Task: estimate the r²SCAN+rVV10//rev-vdW-DF2 result for the reaction Rh(acac)(cod)* → Rh(cod)* + acac* on Rh(111) precovered with 10.2 Si per nm² (1.57 nm² cell, acac: acetylacetonate, cod: 1,5-cyclooctadiene) (remark: the same calculation in rev-vdW-DF2 missed its lab check on clean surfaces' barriers; a bond is so stretched that an adsorbate may be little more than its pieces; an adsorbed state may be short-lived; only an estimate, as no saddle converged; the slab's lower magnetic state isn't used).
Answer: barrier height from the adsorbed reactant to the transition state 0.31 eV

Task: estimate the optB88-vdW//rev-vdW-DF2 result for the reaction SiH(CH3)3* → Si(CH3)3* + H* on Ru(0001) precovered with 5.9 CH3 per nm² (1.02 nm² cell) (remark: the same calculation in rev-vdW-DF2 missed its lab check on clean surfaces' barriers; an adsorbed state may be short-lived).
Answer: barrier height from the adsorbed reactant to the transition state 0.34 eV

Task: estimate the rev-vdW-DF2 result for the reaction Al(CH3)2Cl* → Al(CH3)2* + Cl* on Al/Sc-terminated Al3Sc(111) precovered with 2.5 (MeCp) per nm² (2.03 nm² cell) (remark: this method missed its lab check on clean surfaces' barriers; the surface itself rearranges; the layer rearranges into a higher form than its reference, and a lower one may exist; may include a further rebuilding of the surface).
Answer: barrier height from the adsorbed reactant to the transition state 0.32 eV and energy of the activated complex relative to the reactant in the gas phase -0.60 eV

Task: estimate the optB88-vdW//rev-vdW-DF2 result for the elementary step SiH4* → SiH3* + H* on tetragonal MoSi2(112) (Si termination) with C6H6 pre-adsorbed at 1.8 per nm² (1.65 nm² surface supercell) (remark: the same calculation in rev-vdW-DF2 missed its lab check on clean surfaces' barriers).
Answer: barrier height from the adsorbed reactant to the transition state 0.55 eV and energy of the activated complex relative to the reactant in the gas phase 0.16 eV

Q: What does optB88-vdW//rev-vdW-DF2 give for MoH2Cp2* → MoH2(Cp)* + (Cp)* on Mo(110) at an O precoverage of 6.8 nm⁻² (1.75 nm² surface supercell) (remark: the same calculation in rev-vdW-DF2 missed its lab check on clean surfaces' barriers; an adsorbate's ring lies on the surface, and has nearly left its metal)?
A: The barrier height from the adsorbed reactant to the transition state is 0.26 eV.

Q: What does RPBE//rev-vdW-DF2 give for the reaction (Cp)* → cyclo[CCHCHCHCH]* + H* on Si-terminated NiSi2(111) precovered with 7.8 O per nm² (1.15 nm² cell) (remark: the surface itself rearranges; the layer rearranges into a lower form than its reference; the layer has a lower arrangement that the search missed; counts from the reactant's rearranged layer; the search may have missed a lower arrangement of the layer; may include a further rebuilding of the surface)?
A: The barrier height from the adsorbed reactant to the transition state is 1.59 eV.

Q: What does optB88-vdW//rev-vdW-DF2 give for the reaction CH2CCC* → CH2C* + C2* on Co/Si-terminated CoSi2(110) (remark: the same calculation in rev-vdW-DF2 missed its lab check; the barrier may be too low, as DFT didn't follow the whole path)?
A: The barrier height from the adsorbed reactant to the transition state is 1.60 eV.

Task: estimate the r²SCAN+rVV10//rev-vdW-DF2 result for the reaction SiH2Cl2* → SiHCl2* + H* on Co/Si-terminated CoSi(100) precovered with 2.6 acac per nm² (1.56 nm² cell, acac: acetylacetonate) (remark: the same calculation in rev-vdW-DF2 missed its lab check on clean surfaces' barriers; it may split as it lands; the slab's lower magnetic state isn't used).
Answer: barrier height from the adsorbed reactant to the transition state 0.00 eV

Q: What does optB88-vdW//rev-vdW-DF2 give for the step Al(CH3)Cl* → AlCl* + CH3* on the (001) surface of η2-CuAl (b < c < a) with Al/Cu termination (remark: the same calculation in rev-vdW-DF2 missed its lab check)?
A: The barrier height from the adsorbed reactant to the transition state is 0.65 eV.

Task: estimate the optB88-vdW//rev-vdW-DF2 result for the reaction Al(CH3CH(CH2)CH3)3* → Al(CH3CH(CH2)CH3)2* + CH3CH(CH2)CH3* on Al-terminated θ-CuAl2(001) precovered with 7.1 Cl per nm² (1.83 nm² surface supercell) (remark: the same calculation in rev-vdW-DF2 missed its lab check on clean surfaces' barriers; the surface itself rearranges; it may split as it lands; the layer rearranges into a higher form than its reference, and a lower one may exist).
Answer: barrier height from the adsorbed reactant to the transition state 1.08 eV

Q: What does optB88-vdW//rev-vdW-DF2 give for the reaction Ni(EtCp)2* → Ni(EtCp)* + (EtCp)* on Al/Ni-terminated NiAl(110) precovered with 1.8 CH3CH(CH2)CH3 per nm² (1.64 nm² surface supercell) (remark: the same calculation in rev-vdW-DF2 missed its lab check on clean surfaces' barriers; DFT didn't follow the whole path)?
A: The barrier height from the adsorbed reactant to the transition state is 0.85 eV and the energy of the activated complex relative to the reactant in the gas phase is -0.61 eV.

Task: estimate the r²SCAN+rVV10//rev-vdW-DF2 result for the formation of acac* and Si(CH3)2* from Si(CH3)2(OC(CH3)(CHC(CH3)(O)))* on the (111) surface of platinum (acac: acetylacetonate) (remark: the same calculation in rev-vdW-DF2 missed its lab check).
Answer: barrier height from the adsorbed reactant to the transition state 0.83 eV

Task: estimate the RPBE//rev-vdW-DF2 result for the reaction Ti(NH2)Cp2* → Ti(NH2)(Cp)* + (Cp)* on N/Ti-terminated TiN(100).
Answer: barrier height from the adsorbed reactant to the transition state 0.04 eV

Q: What does optB88-vdW//rev-vdW-DF2 give for the elementary step *NiI → *Ni + *I on the Al-terminated (10-11) surface of Ni2Al3 (remark: the same calculation in rev-vdW-DF2 missed its lab check)?
A: The barrier height from the adsorbed reactant to the transition state is 0.37 eV.

Task: estimate the r²SCAN+rVV10//rev-vdW-DF2 result for the conversion of adsorbed Ir(acac)(CO)2 into Ir(CH3C(O)CC(CH3)O)(CO)2* and H* on Ir(111) pre-covered with 3.7 NH species nm⁻² (1.61 nm² cell, acac: acetylacetonate) (remark: the same calculation in rev-vdW-DF2 missed its lab check on clean surfaces' barriers; the layer has a lower arrangement that the search missed; the barrier may be far too high, as the path may not begin at the reactant's lowest pose; the search may have missed a lower arrangement of the layer).
Answer: barrier height from the adsorbed reactant to the transition state 1.00 eV, energy of the activated complex relative to the reactant in the gas phase -2.19 eV and TS energy shift, covered minus clean surface, gas-referenced 0.39 eV

Task: estimate the RPBE//rev-vdW-DF2 result for the decomposition of chemisorbed or physisorbed PF2 to surface-bound PF and F on Al/Ru-terminated RuAl(110).
Answer: barrier height from the adsorbed reactant to the transition state 0.35 eV

Task: estimate the rev-vdW-DF2 result for the reaction Rh(CH2CHCH2)(CO)2* → Rh(CH2CHCH2)(CO)* + CO* on Si-terminated MnP-type RhSi(011) (axes b < a < c) precovered with 7.6 I per nm² (1.58 nm² surface supercell) (remark: this method missed its lab check on clean surfaces' barriers; an adsorbed state may be short-lived).
Answer: barrier height from the adsorbed reactant to the transition state 1.12 eV

Q: What does optB88-vdW//rev-vdW-DF2 give for the decomposition of SiH2Cl2* to SiHCl2* + H* over silicon-terminated TaSi2(10-12) with preadsorbed fluorine (15.7 atoms/nm²) (1.53 nm² surface supercell) (remark: the same calculation in rev-vdW-DF2 missed its lab check on clean surfaces' barriers; the surface itself rearranges; the layer rearranges into a lower form than its reference; it may split as it lands; the layer has a lower arrangement that the search missed; counts from the reactant's rearranged layer; the search may have missed a lower arrangement of the layer; may include a further rebuilding of the surface)?
A: The barrier height from the adsorbed reactant to the transition state is 1.78 eV.

Task: estimate the RPBE//rev-vdW-DF2 result for the reaction Zr(CH3C(CH2)CH3)Br3* → ZrBr3* + CH3C(CH2)CH3* on Al-terminated D023-ZrAl3(110) (remark: close to its periodic image, so may depend on the cell's size).
Answer: barrier height from the adsorbed reactant to the transition state 0.99 eV

Task: estimate the rev-vdW-DF2 result for Hf(NH3)I4* → HfI4* + NH3* on Hf/N-terminated HfN(100) (remark: this method missed its lab check; only an estimate, as no saddle converged).
Answer: barrier height from the adsorbed reactant to the transition state 0.90 eV

Q: What does RPBE//rev-vdW-DF2 give for the reaction Ni(CH2CHCH2)(Cp)* → Ni(Cp)* + CH2CHCH2* on Ni-terminated δ-Ni2Si(100) (axes b < a < c) precovered with 5.7 CH3 per nm² (1.05 nm² surface supercell) (remark: the layer rearranges into a higher form than its reference, and a lower one may exist; the reactant is unbound in this method, so this means little)?
A: The barrier height from the adsorbed reactant to the transition state is 2.08 eV.

Task: estimate the r²SCAN+rVV10//rev-vdW-DF2 result for SiBr2I* → SiBr2* + I* on Si-terminated HfSi(210) (b < c < a) (remark: the same calculation in rev-vdW-DF2 missed its lab check).
Answer: barrier height from the adsorbed reactant to the transition state 0.06 eV